DFT results

With LDA, we obtain for the (111) surface of δ-TiH2 (space group Fm-3m) (7.6 Å film) (remark: doubtful: it includes the strain energy of another functional's geometry) a γ$_{surf}$ of 1.77 J m⁻².
Calculations on a neutral lanthanum vacancy defect (v$_{\mathrm{La}}$) (8-fold site) in tetragonal La$_{3}$Sn$_{4}$Bi (space group I4/mcm, no. 140) (32-atom cell, from the pure elements) with HSE06 (remark: doubtful: it includes the strain energy of another functional's geometry) yield a formation energy of 2.64 eV.
With PBEsol, we obtain for monoclinic NaLiCaBr$_{4}$ (space group Cm, no. 8) a bulk elastic modulus of 15 GPa.
Calculations on a 2D form of monoclinic Hf$_{3}$Ti$_{2}$S$_{2}$Se$_{8}$ (space group C2/m, no. 12) (2 layers) with HSE06+D3(BJ) yield a calculated bandgap of 0.75 eV.
Calculations on a sheet of Ti2Sn3SSe9 (space group Cm) (2 layers) with r2SCAN+D3(BJ) yield a work function of 6.04 eV.
In the lab, bulk IrO2 (rutile, P42/mnm) shows a band gap of 0 eV (metallic, no gap). Calculations on rutile IrO$_{2}$ (101) (12.9 Å film) with HSE06 yield a calculated bandgap of 0.00 eV.
With PBEsol, we obtain for orthorhombic BaIr$_{2}$In$_{5}$ (100) (space group Immm, no. 71) (6.5 Å film) a work function of 3.83 eV.
With rev-vdW-DF2, we obtain for tetragonal Ca$_{4}$BiTe$_{2}$Br (100) (space group I4/mmm, no. 139) (12.5 Å film) (remark: doubtful: it includes the strain energy of another functional's geometry) a γ$_{surf}$ of 0.45 J m⁻².
Calculations on rhombohedral RhCo$_{2}$NiAl$_{4}$ (10$\bar{1}$0) (space group R$\bar{3}$m, no. 166) (3.5 Å film) with LDA (remark: doubtful: it includes the strain energy of another functional's geometry) yield a γ$_{surf}$ of 2.75 J m⁻².
With PBEsol, we obtain for a gallium-on-copper substitution (Ga$_{\mathrm{Cu}}$) (site 2 of 2) in tetragonal SrCaCu$_{2}$F$_{8}$ (space group I$\bar{4}$, no. 82) (1 in 8) a calculated maximum bandgap in the neighbourhood of the Fermi energy of 2.550 eV and a calculated energy separation between the highest filled and lowest empty states of 0.000 eV.
With LDA+U, we obtain for a titanium-on-calcium substitution (Ti$_{\mathrm{Ca}}$) in cotunnite-type CaF$_{2}$ (1 in 8) a net spin magnetization integrated over the cell of 2 μB and a maximum spin magnetic moment on a single atom of 1.765 μB.
Calculations on Ti substituting for Sc in Na3ScF6 (space group P21/c) (1 in 4) with PBEsol yield a net spin magnetization integrated over the cell of 1 μB and a maximum spin magnetic moment on a single atom of 0.750 μB.
Calculations on the (10-10) surface of UOs2 (space group P63/mmc) (9.3 Å film) with HSE06 yield a calculated bandgap of 0.00 eV.
Calculations on trigonal Sr$_{3}$P$_{2}$ (space group P$\bar{3}$m1, no. 164) with r2SCAN (remark: doubtful: it relaxed to a cell whose proportions differ from the given one's by over 8%) yield a calculated bandgap of 1.56 eV.
With r2SCAN, we obtain for L12 TiAl$_{3}$ an average DOS within approximately ±0.4 eV of the Fermi level of 0.531 states/eV per atom.
With r2SCAN, we obtain for tetragonal MnFe$_{2}$Ni$_{3}$ (space group P4/nmm, no. 129) (remark: doubtful: it relaxed to a cell whose proportions differ from the given one's by over 8%) a formation energy from the elements of -0.12 eV/atom.
With r2SCAN, we obtain for tetragonal Na$_{2}$AgCl$_{3}$ (space group I4/mmm, no. 139) a formation energy from the elements of -1.60 eV/atom.
With PBEsol, we obtain for monoclinic TiPt$_{2}$Zn$_{2}$ (001) (space group C2/m, no. 12) (13.3 Å film) an average DOS within approximately ±0.2 eV of the Fermi level of 0.402 states/eV per atom.
Calculations on an aluminum-on-gallium substitution (Al$_{\mathrm{Ga}}$) in monoclinic In$_{2}$GaP$_{3}$ (space group P2$_{1}$, no. 4) (1 in 4) with HSE06 (remark: doubtful: it includes the strain energy of another functional's geometry) yield an energy of substitution of -0.49 eV.
Calculations on a neutral platinum vacancy defect (v$_{\mathrm{Pt}}$) (next to 3 Mo and 9 Pt) in hexagonal MoPt$_{5}$ (space group P$\bar{6}$2m, no. 189) (36-atom cell, Pt-rich) with PET-MAD-S 1.6 (machine-learned potential) yield a formation energy of 1.63 eV.
Calculations on orthorhombic Y$_{2}$Cd$_{2}$AlGa (space group Amm2, no. 38) with r2SCAN yield an average DOS within approximately ±0.4 eV of the Fermi level of 0.530 states/eV per atom and a ΔE$_{mix}$ vs. P63/mmc YCdAl and P63/mmc YCdGa of 1.759 meV per atom.
With PBEsol, we obtain for trigonal AuPd$_{2}$InSn$_{2}$ (11$\bar{2}$0) (space group P$\bar{3}$m1, no. 164) (9.1 Å film) a γ$_{surf}$ of 0.73 J m⁻².
With r2SCAN, we obtain for a rhodium-on-copper substitution (Rh$_{\mathrm{Cu}}$) in T′-La$_{2}$CuO$_{4}$ (1 in 5) a unit-cell parameter a of 4.004 Å, a cell parameter along the c axis of 12.65 Å, a doped-site bond distance d$_{avg}$, averaged over the 4 nearest neighbours of 2.013 Å and a relative change in volume per atom of 0.833 %.
Calculations on trigonal RaCd$_{2}$P$_{2}$ (11$\bar{2}$0) (space group P$\bar{3}$m1, no. 164) (8.8 Å film) with HSE06 yield an avg. NN distance r$_{NN}$ of 2.739 Å, a separation of the film's two opposite outermost atomic planes of 6.845 Å and a separation of the closest pair of atoms of 2.581 Å.
With SCAN, we obtain for the (101) surface of NaReO4 (space group I41/a) (9.8 Å film) (remark: doubtful: it includes the strain energy of another functional's geometry) a γ$_{surf}$ of 0.24 J m⁻².
With PBEsol, we obtain for In substituting for Ga (site 1 of 4) in La2AgGa10 (space group C2/m) (1 in 40) an energy of substitution of 0.37 eV.
Calculations on tetragonal LiUN$_{2}$ (001) (space group I4$_{1}$/amd, no. 141) (5.5 Å film) with r2SCAN (remark: doubtful: it includes the strain energy of another functional's geometry) yield a γ$_{surf}$ of 0.78 J m⁻².
With LDA, we obtain for tetragonal SrLa$_{2}$Bi$_{9}$ (space group P4/mmm, no. 123) an average DOS within approximately ±0.4 eV of the Fermi level of 0.573 states/eV per atom.
Calculations on orthorhombic K$_{2}$LiInAs$_{2}$ (space group Cmce, no. 64) with HSEsol yield a calculated bandgap of 1.26 eV.
Calculations on a slab model of the (10$\bar{1}$0) surface of Ti$_{4}$Nb$_{3}$Pt$_{2}$ (about 8 Å thick (on the ordered crystal's own axes), with Ni for the outermost Pt) with HSE06 (remark: doubtful) yield a work function of 3.76 eV.
With r2SCAN+D3(BJ), we obtain for an arsenic-on-sulfur substitution (As$_{\mathrm{S}}$) (site 4 of 6) in trigonal HfSnS$_{3}$Se (space group P3m1, no. 156) (1 in 18) (remark: doubtful: the moment doesn't fit the electron count, so bands are partly filled on this k-mesh) a calculated maximum bandgap in the neighbourhood of the Fermi energy of 0.778 eV and a calculated energy separation between the highest filled and lowest empty states of 0.000 eV.
Calculations on an arsenic-on-germanium substitution (As$_{\mathrm{Ge}}$) in tetragonal Ni$_{7}$GeSb$_{2}$P$_{2}$ (space group I4/mmm, no. 139) (1 in 4) with rev-vdW-DF2 yield an average DOS within approximately ±0.4 eV of the Fermi level of 0.469 states/eV per atom.